{"formula": "Cd2ZnS2Te(11-20) slab", "sg": "P3m1", "case": "d_slab = 10.4 Å", "xc": "PBEsol+D3(BJ)", "calculated direct band gap [eV]": 1.013}
{"formula": "LiN3", "sg": "R-3m", "case": "(11-20) surface, 4.9 Å film", "xc": "GW (G0W0 from r2SCAN)", "remark": "doubtful", "calculated direct band gap [eV]": 8.362}
{"formula": "B5PAs2Sb2", "sg": "Imm2", "case": "(010) surface, 6.9 Å film", "xc": "vdW-DF2", "calculated direct band gap [eV]": 0.780}
{"formula": "lanthanum tungsten nitride La2WN4", "sg": "Fddd", "case": "(010) facet, d_slab = 10.6 Å", "xc": "GGA-PBEsol", "calculated direct band gap [eV]": 1.226}
{"formula": "yttrium tungsten nitride YWN3", "sg": "Cmcm", "xc": "GGA-PBEsol", "calculated direct band gap [eV]": 1.387}
{"formula": "MgSnGe2O6", "sg": "C2/c", "case": "(001) surface, 8.0 Å film", "xc": "HSE", "calculated direct band gap [eV]": 3.701}
{"formula": "Sn3S4Se2", "sg": "C2/m", "xc": "r2SCAN+D3(BJ)", "calculated direct band gap [eV]": 1.358}
{"formula": "PdSe6I2", "sg": "P-1", "case": "two-dimensional structure, number of layers: 1", "xc": "HSE03", "calculated direct band gap [eV]": 2.049}
{"formula": "Tl2SeBr6(101) slab", "sg": "I4/m", "case": "d_slab = 11.8 Å", "xc": "r²SCAN", "calculated direct band gap [eV]": 2.058}
{"formula": "Bi4S5Se", "sg": "C2/m", "xc": "HSE", "calculated direct band gap [eV]": 1.169}
{"formula": "barium zinc germanide BaZnGe", "case": "(11-20) surface slab, ~9 Å thick, outermost Ba replaced by Sr", "xc": "r2SCAN-L", "calculated direct band gap [eV]": 0.254}
{"formula": "calcium lanthanum silver telluride CaLaAgTe3", "sg": "P21/m", "case": "(010) facet, d_slab = 8.7 Å", "xc": "HSE", "calculated direct band gap [eV]": 1.779}
{"formula": "In2Ga3P4As(100) slab", "sg": "Imm2", "case": "d_slab = 8.0 Å", "xc": "HSE", "calculated direct band gap [eV]": 2.072}
{"formula": "titanium dichloride", "sg": "Fmm2", "xc": "MS1", "calculated direct band gap [eV]": 1.257}
{"formula": "CsSrBiBr6", "sg": "P312", "xc": "HSE", "calculated direct band gap [eV]": 4.509}
{"formula": "cesium copper tribromide", "sg": "I4/mmm", "xc": "GGA-PBEsol", "remark": "doubtful: the gap is so narrow that the bands may be crossed or inverted", "calculated direct band gap [eV]": 0.193}
{"formula": "CsHg2GaSe4", "sg": "I222", "case": "(010) surface, 12.4 Å film", "xc": "HSE", "calculated direct band gap [eV]": 2.606}
{"formula": "CdInSbSe(11-20) slab", "sg": "R3m", "case": "d_slab = 9.0 Å", "xc": "HSEsol", "calculated direct band gap [eV]": 1.673}
{"formula": "Ca2MgPAs(110) slab", "sg": "Cmc21", "case": "d_slab = 12.2 Å", "xc": "GGA-PBEsol", "calculated direct band gap [eV]": 0.899}
{"formula": "GaAlSeS", "sg": "P-3m1", "case": "sheet, 1 layer", "xc": "r²SCAN", "calculated direct band gap [eV]": 3.199}
{"formula": "PbSnPo2", "sg": "R-3m", "xc": "optB86b-vdW", "remark": "doubtful: the gap is so narrow that the bands may be crossed or inverted", "calculated direct band gap [eV]": 0.033}
{"formula": "Cd3Hg2Te5", "sg": "Imm2", "case": "(100) surface, 9.2 Å film", "xc": "HSE", "calculated direct band gap [eV]": 1.748}
{"formula": "Sn4GeTe5", "sg": "I4", "case": "(100) surface, 14.7 Å film", "xc": "HSE12", "calculated direct band gap [eV]": 0.977}
{"formula": "barium aluminum nitride Ba3AlN3", "sg": "P63/m", "case": "(0001) facet, d_slab = 11.1 Å", "xc": "r²SCAN", "calculated direct band gap [eV]": 0.945}
{"formula": "Ca3PbH2", "sg": "Cmcm", "xc": "HSE", "calculated direct band gap [eV]": 0.524}
{"formula": "SrHOBr(11-20) slab", "sg": "P63mc", "case": "d_slab = 4.1 Å", "xc": "HISS", "calculated direct band gap [eV]": 6.103}
{"formula": "gold(I) iodide", "sg": "C2/m", "case": "two-dimensional structure, number of layers: 1", "xc": "HSE06+D3(BJ)", "calculated direct band gap [eV]": 2.970, "hole effective mass (harmonic mean over directions) [m_0]": 0.413}
{"formula": "beryllium mercury telluride BeHg3Te4", "sg": "I-42m", "case": "(100) facet, d_slab = 12.6 Å", "xc": "GGA-PBEsol", "remark": "doubtful: the cells may differ in a second way, such as a distortion that only some of them made, so their differences needn't come from the stated change", "calculated direct band gap [eV]": 1.003}
{"formula": "silver copper fluoride AgCuF6", "sg": "R-3", "case": "(11-20) facet, d_slab = 5.2 Å", "xc": "HISS", "calculated direct band gap [eV]": 2.892, "maximum atom-resolved spin moment [μB]": 0.087}
{"formula": "NaSr3Sb2H(100) slab", "sg": "Immm", "case": "d_slab = 4.7 Å", "xc": "HISS", "calculated direct band gap [eV]": 1.527}
{"formula": "strontium indium oxide Sr2In2O5", "sg": "C2/m", "case": "(100) facet, d_slab = 4.8 Å", "xc": "r2SCAN+rVV10", "calculated direct band gap [eV]": 2.127}
{"formula": "pyrite-type SiN2(001) slab", "case": "d_slab = 4.4 Å", "xc": "r²SCAN", "calculated direct band gap [eV]": 3.554}